Calculated properties

Ti10In3Sb3 (P-62m)
functional: DFT-r2SCAN
colour parameter L*: 76
a* value: 2
color parameter b*: 8
CIELAB chroma C*: 9

Y2MgRh2 (C2/c)
functional: DFT-r2SCAN
average interband dielectric loss factor ε″ over the 800–2500 nm band: 33

Zr5Mn4Cu (P4/mmm)
functional: DFT-r2SCAN
stiffness coefficient c11: 143 GPa
stiffness coefficient c12: 47.0 GPa
stiffness coefficient c13: 74.1 GPa
stiffness coefficient c33: 115 GPa
stiffness coefficient c44: 59.3 GPa
stiffness coefficient c66: 33.5 GPa

Sc₃CS₂ (Immm)
functional: DFT-r2SCAN
unscreened plasma frequency: 4.04 eV
root mean square (RMS) electron velocity on the Fermi surface: 6.02 ×10⁵ m/s
product of resistivity and mean free path: 18.7 ×10⁻¹⁶ Ω m²
minimum plasma energy ħω_p: 3.64 eV
ħω_p (max): 4.61 eV
product of resistivity and electron mean free path along the most favourable axis: 15.3 ×10⁻¹⁶ Ω m²

RuY₂Si₂ (P4/mbm)
functional: DFT-r2SCAN
absorptive part of the interband relative permittivity at 0.5 eV: 34
absorptive part of the interband relative permittivity at 0.75 eV: 25
absorptive part of the interband relative permittivity at 1 eV: 24
absorptive part of the interband relative permittivity at 1.25 eV: 19
absorptive part of the interband relative permittivity at 1.5 eV: 14
absorptive part of the interband relative permittivity at 2 eV: 14

Ir₂La₂Ca₃ (C2/m)
functional: DFT-r2SCAN
volume per atom: 30.0 Å³/atom

C₈H₁₆N₂O₈S₂ (P2₁/c)
functional: r2SCAN+rVV10
electric field gradient Vzz at N: -2.10 ×10²¹ V/m²
electric field gradient asymmetry η at the nitrogen nucleus: 0.86
size of the N NMR quadrupolar coupling CQ: 1.04 MHz
highest-frequency N NQR line: 1.00 MHz
electric field gradient Vzz at S: 4.63 ×10²¹ V/m²
electric field gradient asymmetry η at the sulfur nucleus: 0.19

RhTlK₂F₆ (Fm3̄m)
functional: DFT-HSE06
calculated smallest direct gap: 4.23 eV
calculated SOC-corrected band gap: 4.11 eV
calculated SOC-corrected minimum direct gap: 4.11 eV

La₆As₃Se₂S (C2/m)
functional: r2SCAN+rVV10
wavelength of the reflectance dip: 390 nm
reflectivity at the bottom of the spectral dip: 24 %

AgMgSc₄ (P4/mmm)
functional: DFT-r2SCAN
spectral width of the hyperbolic regime: 0.00 eV
average interband dielectric loss factor ε″ over the 800–2500 nm band: 30

LiTeF₅ (Cc)
functional: r2SCAN shifted to the HSE06 gap
optical absorption edge at 1 μm⁻¹ (direct transitions only): 7.25 eV
calculated absorption onset relative to the band gap: 0.18 eV
optical absorption edge at 10 μm⁻¹ (direct transitions only): 7.32 eV
α_direct at λ = 589 nm: 0.00 per μm
ideal solar conversion efficiency of a 0.5 micron thick PV cell without phonon-assisted absorption: 0.0 %

orthorhombic lutetium chromite
functional: r2SCAN+U
average electron effective mass: 1.40 mₑ

PaAgS₃ (Pmc2₁)
functional: DFT-r2SCAN
g(EF): 0.036 per eV per atom

C6H13Cl2NO2PtS (P-1)
functional: r2SCAN+rVV10
average electron effective mass: 2.00 mₑ

BeRb₃Cl₅ (I4/mcm)
functional: r2SCAN+rVV10
hull distance: 0.0 meV per atom
cohesion energy: 3.61 eV atom⁻¹
ρ: 2.94 g/cm³

Ba4YCo3O12 (Cm)
functional: r2SCAN+U shifted to the HSE06 gap
refractive index at 589 nm for light polarized along b: 2.60
refractive index at 589 nm at 14° to the c axis: 2.71
RI at 589 nm (vibration direction 34° from a): 2.84

Ni₃Hf₃Sb₄ (I4̄3d)
functional: DFT-HSE06
calculated band gap: 0.77 eV

La2CuZn3 (Fmmm)
functional: DFT-r2SCAN
g(EF): 0.72 per eV per atom

GaAgLa₂ (P4/mmm)
functional: DFT-r2SCAN
(ρλ)_max (worst transport axis): 24.5 ×10⁻¹⁶ Ω m²
degree of transport spin polarisation: -21 %

CsErSiS4 (P212121)
functional: r2SCAN+rVV10
E(VB) − E(VB−1): 0.00 eV

C₁₀H₁₂O₄N₂ (P1̄)
functional: DFT-HSE06
calculated smallest direct gap: 5.22 eV
calculated SOC-corrected band gap: 5.21 eV

Cu₂Y₈S (C2/m)
functional: DFT-r2SCAN
dNN(Y–S): 2.71 Å
dNN(Y–Cu): 2.85 Å

Pu₂I₅ (C2/c)
functional: r2SCAN+U
magnetization: 0.47 T
spin polarisation P(EF): 100 %

SnSc₈ (I4/mmm)
functional: DFT-r2SCAN
g(EF): 1.19 per eV per atom